[r2SCAN meta-GGA] BaGa2 in Imma: nearest-neighbour Ga–Ga distance = 2.76 Å, Ba–Ga nearest-neighbor distance = 3.29 Å
[HSE06 hybrid DFT] PdPt3 in I4/mmm: theoretical band gap = 0.00 eV
[r2SCAN meta-GGA] PdPt7Ge2Bi2 in I4/mmm: plasma energy = 4.94 eV, root mean square (RMS) electron velocity on the Fermi surface = 6.04 ×10⁵ m/s, λ × ρ0 = 13.5 ×10⁻¹⁶ Ω m², plasma frequency along the direction where it is lowest = 2.12 eV, largest principal plasma frequency = 5.86 eV, ρλ along the most favorable axis = 9.83 ×10⁻¹⁶ Ω m²
[r2SCAN meta-GGA] Y2Pd2O7 in Fd-3m: pressure coefficient of the band gap dE_g/dP = 11.4 meV/GPa, theoretical bandgap volume deformation potential αV = -2.28 eV, theoretical direct-gap volume deformation potential aV = -2.93 eV, incompressibility K = 200 GPa
[r2SCAN meta-GGA] Ba4Sr3Zn in P4/mmm: Ba–Zn nearest-neighbor distance = 3.53 Å, nearest-neighbour Ba–Ba distance = 3.82 Å, nearest-neighbour Sr–Sr distance = 4.20 Å
[r2SCAN meta-GGA] K2Ca3F8 in C2/m: heat of formation = -3.77 eV atom⁻¹
[r2SCAN meta-GGA] CaNi2SiP in I4mm: reflectivity at 450 nm = 39 %, reflectivity at 550 nm = 31 %, reflectivity at 633 nm = 43 %, reflectivity at 650 nm = 46 %
[r2SCAN meta-GGA] SrPd2Au4 in I4/mmm: palladium 4d occupation number per atom = 9.5, EF-referenced center of mass of the occupied Pd 4d partial DOS = -2.10 eV, gold 5d occupation number per atom = 9.8, EF-referenced center of mass of the occupied Au 5d partial DOS = -4.16 eV
[r2SCAN meta-GGA] CaZnAs in C2/m: magnitude of CQ(Zn) = 13.2 MHz, highest-frequency Zn NQR line = 3.50 MHz, As-site Vzz = 3.61 ×10²¹ V/m², ηQ(As) = 0.84, magnitude of CQ(As) = 27.1 MHz, highest-frequency As NQR line = 15.1 MHz
[r2SCAN meta-GGA] Sc2Zn3Al in P6_3/mmc: scandium 3d occupation number per atom = 2.1, EF-referenced center of mass of the occupied Sc 3d partial DOS = -1.51 eV, zinc 3d occupation number per atom = 9.9, EF-referenced center of mass of the occupied Zn 3d partial DOS = -7.54 eV, aluminum 3p occupation number per atom = 3.3, EF-referenced center of mass of the occupied Al 3p partial DOS = -3.03 eV
[r2SCAN+rVV10] C16H20Cl2CuN8O6 in P-1: O–H nearest-neighbor distance = 0.97 Å, C–H nearest-neighbor distance = 1.08 Å, C–O nearest-neighbor distance = 1.22 Å, C–N nearest-neighbor distance = 1.32 Å, Cu–N nearest-neighbor distance = 1.96 Å, H–Cl nearest-neighbor distance = 2.22 Å
[r2SCAN+U] NaTl2NpBr6 in P21/c: net magnetic moment μ = 0.40 μB per atom